Simulation summary

diamond-cubic Ge [Fd-3m], Co on Ge's site, neutral, 1 unpaired electron; r2SCAN; d(Co–Ge) to the closest Ge atom: 2.30 Å; k_stretch(Co–Ge) for the nearest Ge: 7.6 eV/Å²; 2nd to 4th shortest Co–Ge interatomic distance: 2.31 Å; bond-stretching force constant between cobalt and each of its 2nd to 4th closest germanium atoms: 6.7 eV/Å²